Computed values

1. Ti<sub>2</sub>Ag<sub>2</sub>NiCuZn<sub>2</sub> [P-4m2, No. 115]: PET-OMat-S (machine-learned potential) formation enthalpy -0.09 eV atom⁻¹